1. α-In2Se3-structured GaInSe2Te monolayer ordered Se-Ga-Te-In-Se from its bottom face, polar structure (tetrahedral metal below), homogeneous reversal with the lattice fixed, starting from tetrahedral metal below and octahedral above, s is the all-atom path length: r²SCAN+rVV10 (remark: not checked against measurements; rough, as the gap is nearly or fully closed; the gap closes away from the polar form, so it's sensitive to the k-mesh) energy relative to the start at s = 0.34 Å 3.0 meV per 5-atom cell, energy relative to the start at s = 0.68 Å 12.5 meV per 5-atom cell, energy relative to the start at s = 1.02 Å 30.8 meV per 5-atom cell, energy relative to the start at s = 1.36 Å 57.2 meV per 5-atom cell, energy relative to the start at s = 1.69 Å 86.4 meV per 5-atom cell, energy relative to the start at s = 2.04 Å 114.7 meV per 5-atom cell